With DFT (r2SCAN), we obtain for cubic Sc2RhCu (Fm-3m) an E_form of -0.67 eV per atom.
With TPSS, we obtain for TiCo6Ge6 (P6/mmm) (-0.75% uniaxial strain along [0001]) a mean density of states in a window of roughly ±0.4 eV centred on E_F of 0.702 states/eV per atom.
With DFT (PBEsol), we obtain for tetragonal V3Re2Al (P4/mmm) (remark: without LO-TO splitting) an ω_max(Γ) of 356 1/cm.
With N12, we obtain for monoclinic CuCd2InS4 (Cm) (remark: doubtful: the gap is so narrow that the bands may be inverted) a hole eff. mass (directional harmonic avg.) of 0.328 m_e.